crystal, case, method, remark, result
a-Al2O3 (7.2 OH/nm²), "reaction Mo(CO)6 → Mo(CO)5* + CO at a full inhibitor layer of butylamine (bound by BuNH2 + OH* → C4H10N* + H2O; 3.6 per nm²), surface cell area 1.11 nm²", r2SCAN+rVV10, not checked against measurements; an unconfirmed saddle; one patch of a glass that a learned potential made; the slab has a lower form, ΔETS (vs. separated reactants) 0.79 eV; ΔE‡ (from the adsorbed state) 1.34 eV
bare TiN(100), "reaction [C5H9O2]* + Ru(EtCp)2 → EtCp* + [C5H9O2]Ru(EtCp)* (Ru(EtCp)2 = bis(ethylcyclopentadienyl)ruthenium) at a full inhibitor layer of pivalic acid (bound by tBuCOOH → C5H9O2* + ½ H2; 3.9 per nm²), 1.78 nm² cell", optB88-vdW//r2SCAN+rVV10, "not checked against measurements; from a constrained structure, not a true saddle; the reference layer relaxed to a lower form", ΔETS (vs. separated reactants) 9.61 eV